- adsorbate-free NiAl(110), ordered monolayer of the thiol C7H8S (R-SH → RS* + ½ H2, R = benzyl), 3.46 molecules per square nanometre, with 2 in the computational cell: optB88-vdW on rev-vdW-DF2 geometries (remark: this kind of calculation missed its lab check; such changes were mostly too negative; noisy by about 0.05 eV) work function shift ΔΦ on coating -0.98 eV
- clean Rh(111), ordered monolayer of the phosphonic acid C18H39O3P (R-PO(OH)2 → RPO3H* + ½ H2, R = octadecyl), 4.02 molecules per square nanometre, with 1 in the computational cell: rev-vdW-DF2 (remark: this kind of calculation missed its lab check; such changes were mostly too negative) work function shift ΔΦ on coating -1.83 eV
- clean Al(111), ordered monolayer of the alkyne C12H5F17 (R-C≡CH → RCC* + ½ H2, R = 1H,1H,2H,2H-perfluorodecyl), 2.9 molecules per square nanometre, with 1 in the computational cell: rev-vdW-DF2 (remark: this kind of calculation missed its lab check; such changes were mostly too negative; a thicker slab binds a little more weakly) work function shift ΔΦ on coating 0.37 eV
- clean Ag(111), ordered monolayer of the phosphonic acid C4H11O3P (R-PO(OH)2 → RPO3* + H2, R = butyl), 4.63 molecules per square nanometre, with 1 in the computational cell: optB88-vdW on rev-vdW-DF2 geometries (remark: this kind of calculation missed its lab check; such changes were mostly too negative; noisy by about 0.05 eV) work function shift ΔΦ on coating 0.48 eV
- α-Al2O3(0001) hydroxylated to 15.3 bridge-bonded OH per nm², ordered monolayer of the silanetriol C11H24O3Si (O-H* + R-Si(OH)3 → O-Si(OH)2R* + H2O, R = undec-10-enyl), 5.11 molecules per square nanometre, with 1 in the computational cell: r2SCAN+rVV10 on rev-vdW-DF2 geometries (remark: this kind of calculation missed its lab check; such changes were mostly too negative; the silanes aren't cross-linked) work function shift relative to the uncoated surface, from the vacuum potential step in the absence of band bending 1.51 eV
- clean Ta(110), ordered monolayer of the amine C8H19N (R-NH2 → RNH2*, R = octyl), 3.72 molecules per square nanometre, with 2 in the computational cell: r2SCAN+rVV10 on rev-vdW-DF2 geometries (remark: this kind of calculation missed its lab check; such changes were mostly too negative) work function shift ΔΦ on coating -2.71 eV
- adsorbate-free RuAl(110), ordered monolayer of the carboxylic acid C11H5F17O2 (R-COOH → RCOO* + ½ H2, R = 1H,1H,2H,2H-perfluorodecyl), 2.66 molecules per square nanometre, with 1 in the computational cell: optB88-vdW on rev-vdW-DF2 geometries (remark: this kind of calculation missed its lab check; r2SCAN+rVV10's magnetism here may be an artefact; such changes were mostly too negative; noisy by about 0.05 eV) work function shift ΔΦ on coating -0.47 eV
- bare Ir(111), ordered monolayer of the thiol C12H23F3S (R-SH → RS* + ½ H2, R = 12,12,12-trifluorododecyl), 3.14 molecules per nm², 1 per cell: optB88-vdW on rev-vdW-DF2 geometries (remark: this kind of calculation missed its lab check; such changes were mostly too negative; noisy by about 0.05 eV) work function shift ΔΦ on coating -0.64 eV
- clean Ni(111), ordered monolayer of the phosphonic acid C11H25O3P (R-PO(OH)2 → RPO3H* + ½ H2, R = undecyl), 3.85 molecules per square nanometre, with 1 in the computational cell: optB88-vdW on rev-vdW-DF2 geometries (remark: this kind of calculation missed its lab check; such changes were mostly too negative; noisy by about 0.05 eV) work function shift ΔΦ on coating -1.00 eV
- clean Cu(110), ordered monolayer of the phosphonic acid C18H39O3P (R-PO(OH)2 → RPO3H* + ½ H2, R = octadecyl), 3.72 molecules per square nanometre, with 1 in the computational cell: optB88-vdW on rev-vdW-DF2 geometries (remark: this kind of calculation missed its lab check; such changes were mostly too negative; noisy by about 0.05 eV; a thicker slab binds a little more weakly) work function shift ΔΦ on coating -0.66 eV
- bare WC(0001), ending in W, ordered monolayer of the phosphonic acid C8H19O3P (R-PO(OH)2 → RPO3H* + ½ H2, R = octyl), 3.9 molecules per nm², 2 per cell: optB88-vdW on rev-vdW-DF2 geometries (remark: this kind of calculation missed its lab check; such changes were mostly too negative; noisy by about 0.05 eV) work function shift ΔΦ on coating -2.69 eV
- clean rutile SnO2(110), ordered monolayer of the sulfonic acid C6H6O3S (R-SO3H → RSO3* + H*, R = phenyl, H* on a surface anion), 2.33 molecules per square nanometre, with 1 in the computational cell: rev-vdW-DF2 (remark: this kind of calculation missed its lab check; sensitive to the slab's thickness; such changes were mostly too negative) work function shift relative to the uncoated surface, from the vacuum potential step in the absence of band bending -1.42 eV
- clean monoclinic HfO2(001), ordered monolayer of the phosphonic acid C6H2F5O3P (R-PO(OH)2 → RPO3H* + H*, R = pentafluorophenyl, H* on a surface anion), 3.79 molecules per square nanometre, with 2 in the computational cell: BEEF-vdW on rev-vdW-DF2 geometries (remark: this kind of calculation missed its lab check; such changes were mostly too negative; the surface may rebuild to a lower form; protons moved, so the layer isn't quite the equation's product; includes a rearrangement of the surface) work function shift relative to the uncoated surface, from the vacuum potential step in the absence of band bending -0.39 eV
- adsorbate-free AlN(10-10), ordered monolayer of the alcohol C8H18O (R-OH → RO* + H*, R = octyl, H* on a surface anion), 4.32 molecules per square nanometre, with 2 in the computational cell: r2SCAN+rVV10 on rev-vdW-DF2 geometries (remark: this kind of calculation missed its lab check; such changes were mostly too negative) work function shift relative to the uncoated surface, from the vacuum potential step in the absence of band bending -0.11 eV
- clean Pt(111), ordered monolayer of the alkyne C12H5F17 (R-C≡CH → RCC* + ½ H2, R = 1H,1H,2H,2H-perfluorodecyl), 3.75 molecules per square nanometre, with 1 in the computational cell: rev-vdW-DF2 (remark: this kind of calculation missed its lab check; such changes were mostly too negative) work function shift ΔΦ on coating -0.50 eV
- 4H-SiC(0001) surface with 1 ML OH (one per outermost Si atom), ordered monolayer of the silanetriol C6H7F9O3Si (O-H* + R-Si(OH)3 → O-Si(OH)2R* + H2O, R = 1H,1H,2H,2H-perfluorohexyl), 3.05 molecules per square nanometre, with 1 in the computational cell: r2SCAN+rVV10 on rev-vdW-DF2 geometries (remark: this kind of calculation missed its lab check; on the hexagonally stacked one of this polytype's two terraces; such changes were mostly too negative; the silanes aren't cross-linked; the uncoated slab has two close forms, which differ in work function) work function shift relative to the uncoated surface, from the vacuum potential step in the absence of band bending 0.37 eV